Simulation summary

Formula, Symmetry, Theory, Remark, Result
Mo4VW8, #166, r2SCAN meta-GGA, -, d_NN(W–Mo) 2.68 Å; d_NN(V–W) 2.70 Å; W–W nearest-neighbor distance 2.73 Å
CuRh2Zr, #225, r2SCAN meta-GGA, -, imaginary part of the dielectric constant due to interband transitions at 0.5 eV 36; imaginary part of the dielectric constant due to interband transitions at 0.75 eV 63; imaginary part of the dielectric constant due to interband transitions at 1 eV 42; imaginary part of the dielectric constant due to interband transitions at 1.25 eV 40; imaginary part of the dielectric constant due to interband transitions at 1.5 eV 36; imaginary part of the dielectric constant due to interband transitions at 2 eV 17
BCsPuS4, #2, r2SCAN meta-GGA, -, hole effective mass at 2° from the b axis 0.57 m0; hole effective mass at 9° from the a axis 1.8 m0
Sr2ScPt3As4, P-4m2, r2SCAN meta-GGA, "metallic, and in good metals electrons carry most of the heat", bulk modulus divided by modulus of rigidity 2.79; longitudinal sound velocity v_L 4.03 km/s; sound velocity v_T (shear mode) 1.98 km/s; mean acoustic wave velocity 2.23 km/s; Debye temperature θ_D 241 K; lower limit of lattice thermal conductivity 0.59 W/(m·K)